First-principles data

formula & space group & system & method & remark & result \\
\hline
tetragonal Ba2SrCaTi4O12 & I4mm & - & SevenNet-0 (machine-learned potential) & doubtful: the cell and its end members may not have kept one structure & mixing energy relative to BaSrTi2O6 and BaCaTi2O6 in the P4mm structure 0.001 meV per atom \\
monoclinic Nb-V compound Nb5V(110) & C2/m & slab thickness = 12.2 Å & DFT-PBEsol & - & γ_surf 2.63 J/m² \\
NaBiHf2O6 & C2/m & V substituting for Hf, 1 in 6 & DFT (r2SCAN) & - & total magnetic moment per cell 1 μB \\
Sr2PtPd3 & R-3m & Zn substituting for Pt, 1 in 4 & DFT (LDA) & doubtful: it includes the strain energy of another functional's geometry & substitution energy E_sub 0.48 eV \\
Pd3Ag2Al & C2/m & neutral Ag vacancy (site 3 of 3), 36-atom cell, from the pure elements & optB88-vdW & doubtful: it includes the strain energy of another functional's geometry & defect formation enthalpy ΔH_f 1.19 eV \\
tetragonal rubidium lithium bromide (RbLiBr2) & P4/nmm & - & hybrid DFT (HSE06) & - & calculated direct gap E_g,dir 5.396 eV \\
orthorhombic Ag-Sn compound Ag5Sn & Cmmm & - & vdW-DF2 & doubtful: it relaxed to a cell whose proportions differ from the given one's by over 8% & E_form 0.06 eV atom⁻¹ \\
Ti3Al & P63/mmc & Au substituting for Al, 1 in 6 & LAK & doubtful: it includes the strain energy of another functional's geometry & substitution energy E_sub 0.78 eV \\